Calculated properties

crystal & space group & system & functional & work function [eV] \\
\hline
PtNa2(10-10) & P63/mmc, hexagonal & 12.7 Å film & PBEsol & 2.27 \\
BiNa & - & (110) thin film, about 12 Å thick ({100} on the underlying cubic axes), with Ag for the outermost Na & LDA & 4.71 \\
WTaSe4 & - & Sb-on-Ta substitution in a sheet, 12.5% Sb & PBE & 5.19 \\
Pb2Rh(101) & I4/mcm, tetragonal & 4.4 Å film & PBEsol & 4.19 \\